Within r2SCAN+D3(BJ), AlB₅N₆ (space group P-62m) is found to have a direction-averaged hole mass mh (harmonic mean) of 0.964 mₑ.